Simulation summary

At the PBE level, Mn2BiBr (P3m1) (remark: doubtful) shows a ΔH$_{f}$ of 0.18 eV/atom.
At the PET-OMat-S (machine-learned potential) level, Ta$_{2}$MoC$_{3}$ (No. 164) shows a ΔH$_{f}$ of -0.38 eV/atom.
At the PBEsol level, CaSrSn2O6 (Fm-3m) shows a ΔH$_{f}$ of -2.21 eV/atom.
At the r2SCAN level, Ca$_{2}$TiZrO$_{6}$ (No. 123) shows a ΔH$_{f}$ of -3.42 eV/atom.